First-principles data

formula, symmetry, method, result
UPt4Au, F-43m, r2SCAN, formation energy from the elements -0.68 eV per atom
MgIr2Sn2, P-3m1, r2SCAN, formation energy from the elements -0.35 eV per atom
monoclinic Fe1 Ni5 Pd6, P2/m, r2SCAN, average atomic basin volume of iron from Bader analysis 10.3 Å^3; average atomic basin volume of nickel from Bader analysis 11.0 Å^3; average atomic basin volume of palladium from Bader analysis 15.2 Å^3
trigonal Ca1 H8 Li2 Ni1, P3̄m1, r²SCAN with spin–orbit coupling, spin splitting of the valence band 0.00 meV; spin-splitting parameter α of the valence band 0.00 eV Å; magnitude of the conduction-band spin splitting 0.00 meV; conduction-band spin-splitting coefficient α 0.00 eV Å
monoclinic Ca2 Mg1 Pd2, C2/c, r2SCAN, number of electrons in occupied 4d states per Pd atom 9.7; DOS-weighted average of E − EF over occupied Pd 4d states -3.02 eV
orthorhombic Ca2 Pt2 Si1, Fdd2, r2SCAN, formation energy from the elements -1.09 eV per atom
tetragonal Al1 Au1 Zr2, P4/mmm, r2SCAN, bandwidth of hyperbolic dispersion 0.00 eV; average imaginary part of the interband relative permittivity (800–2500 nm) 35
monoclinic Ni4 P16 V1, C2/c, r2SCAN, formation energy from the elements -0.35 eV per atom
trigonal Al1 La1 Ni1 Pd1, P3̄m1, r2SCAN, 450 nm reflectance 44 %; 550 nm reflectance 53 %; 633 nm reflectance 50 %; 650 nm reflectance 51 %
monoclinic F5 Pu2, C2/c, r²SCAN+U, distance to the convex hull 46 meV/atom; density 9.38 g/cm3
trigonal Bi1 Br6 Cd1 Cs1, P312, r²SCAN+rVV10, average electron effective mass 1.40 m₀
Ir5Ga6, Immm, r2SCAN, distance between the nearest iridium and gallium atoms 2.56 Å
monoclinic Mn1 Nb1 Ti4, C2/m, r2SCAN, g(EF) 0.80 per eV per atom
monoclinic Ba2 P1 Pt6 Sn1, C2/m, r2SCAN, distance between the nearest platinum and phosphorus atoms 2.34 Å; distance between the nearest platinum and tin atoms 2.67 Å; distance between the nearest barium and platinum atoms 3.20 Å
HfPd5Ge, P4/mmm, r2SCAN, atomic volume 16.0 Å^3/atom
SrRu2Al9, P6/mmm, r2SCAN, reflectance dip wavelength 730 nm; reflectance at the local minimum of the reflection spectrum 38 %